DFT results

Ag3Cl2F (I4/mmm) by PET-MAD-S 1.6 (machine-learned potential) (remark: doubtful: the cell and its end members may not have kept one structure) => energy of mixing ΔE_mix (reference states: AgF and AgCl, both in space group Fm-3m) 8.832 meV atom⁻¹